First-principles data

We ran PBEsol on r²SCAN+rVV10 geometries on an unsupported (-111) nanosheet comprising 6 cationic layers of m-HfO2 (P21/c) (bare, doped with 2 Dy for Hf and 1 O vacancy per 44 Å² cell, dopants in the outermost cation layer) (remark: the same calculation in r2SCAN+rVV10 missed its lab check) and found that its segregation energy from the film's middle (negative if favorable) is -1.099 eV per Dy.